amorphous Si3N4, surface groups: 4.3 NH2/nm² + 4.3 NH/nm², reaction N-H* + Mn(iPr-amd)2 → N-Mn(iPr-amd)* + HiPr-amd (Mn(iPr-amd)2 = bis(N,N'-diisopropylacetamidinato)manganese), simulation cell cross-section 2.33 nm² / r2SCAN+rVV10 (remark: its edge-sharing tetrahedra may be unusually reactive; one patch of a glass that a learned potential made; the slab has a lower form) / newly formed Mn-N bond length in the product 1.98 Å